| formula | space group | case | method | remark | ionization potential (IP) [eV] |
|---|---|---|---|---|---|
| monoclinic AgAlTeS(11-1) surface | Cc | top layer Ag, then S, from the bulk band edges | r2SCAN+rVV10 | - | 5.65 |
| trigonal La6TiGe2S14(10-10) surface | P3 | top layer S, then S and La, from the bulk band edges | DFT-r2SCAN | - | 4.37 |
| tetragonal Cu3VO4(001) surface | I-42m | top layer half a plane of Cu, then 2 O, from the bulk band edges | DFT-HSE06 | - | 5.01 |
| hexagonal HoHSe(0001) surface | P-6m2 | top layer half a plane of Se, then HoH, from the bulk band edges | DFT-HSE06 | 4f levels left out | 6.46 |
| FeSeS | Pmn21 | (101) surface, ending in S over Fe, from the bulk band edges | DFT-HSE06 | - | 5.59 |
| hexagonal NaBaPdH3(10-10) surface | P6_3/mmc | top layer BaPdH, then 2 H, from the bulk band edges | DFT-r2SCAN | - | 3.16 |
| triclinic Ge7Si9(1-20) surface | P1 | top layer Ge4Si4, then Ge3Si5, from the bulk band edges | DFT-r2SCAN | - | 4.86 |
| Ca4PtO6 | R-3c | (11-20) surface, ending in Ca2O2 over Ca, from the bulk band edges | DFT-r2SCAN | - | 4.03 |
| Ba2Sb2O2Se3 | C2/m | (20-1) surface, ending in Se over Sb, from the bulk band edges | DFT-HSE06 | - | 4.64 |
| scheelite-type RbReO4(001) surface | - | top layer 2 O, then RbRe, from the bulk band edges | DFT-HSE06 | - | 8.67 |
| monoclinic Sr2Ir(OH)8(100) surface | P2_1/c | top layer H (out of OH), then O, H, O (out of OH) and Sr, from the bulk band edges | DFT-r2SCAN | - | 4.50 |
| Ba3Al2P4 | Pnma | (011) surface, ending in Ba over P, from the bulk band edges | r2SCAN+rVV10 | - | 2.95 |